First-principles data

Ta$_{3}$W [R-3m, no. 166], (0001) surface, 5.6-Å-thick slab by DFT-PBEsol → γ$_{surf}$ 3.21 J/m2
IrNi4Zn5 [P4/mmm], (110) surface, 4.1 Å film by DFT (LDA) (remark: doubtful: it includes the strain energy of another functional's geometry) → γ$_{surf}$ 2.38 J/m2
MnPdTe$_{4}$ [C2/m, no. 12], (010) surface, 4.0-Å-thick slab by DFT-HSE06 (remark: doubtful: it includes the strain energy of another functional's geometry) → γ$_{surf}$ 0.31 J/m2
AuSnU [P6$_{3}$/mmc, no. 194], (11-20) surface, 7.5-Å-thick slab by DFT (LDA) (remark: doubtful: it includes the strain energy of another functional's geometry) → γ$_{surf}$ 1.19 J/m2
ClCsF$_{2}$ [Pnnm, no. 58], (001) surface, 9.7-Å-thick slab by DFT-PBEsol → γ$_{surf}$ 0.13 J/m2
AlAuS$_{2}$ [C2/c, no. 15], (001) surface, 14.6-Å-thick slab by DFT-HSE06 → γ$_{surf}$ 0.29 J/m2
Ga$_{2}$In$_{2}$Mg$_{7}$ [C2/m, no. 12], (100) surface, 6.8-Å-thick slab by rMS-RPBEl (remark: doubtful: it includes the strain energy of another functional's geometry) → γ$_{surf}$ 0.69 J/m2
silver zinc phosphate (AgZnPO$_{4}$) [I-4, no. 82], (100) surface, 12.8-Å-thick slab by SCAN+rVV10 (remark: doubtful: it includes the strain energy of another functional's geometry) → γ$_{surf}$ 0.74 J/m2